Calculated properties

Crystal; Space group; System; Method; Result; observed
GaBAs2; R3m; +1% biaxial strain in the (10-10) plane; PBEsol; "E_strain 2.182 meV atom⁻¹; mean biaxial stress (tension positive) 2.102 GPa"; -
cubic perovskite KTaO3; -; shear strain of +5.4% between the [001] and [110] directions; r2SCAN; "average high-frequency dielectric constant 4.931; mean long-wavelength refractive index 2.220"; "unstrained KTaO3 (Pm-3m): electronic permittivity = 4.592; unstrained KTaO3 (cubic, Pm-3m): refractive index = 2.24 (single crystal, at 623 nm)"
orthorhombic K2GeAs2; Ibam; -; PBEsol+D3(BJ); heat of formation -0.39 eV per atom; -
In4AlSb5; I-4m2; -; MACE-MPA-0+D3(BJ) (machine-learned potential); bulk modulus K 47 GPa; -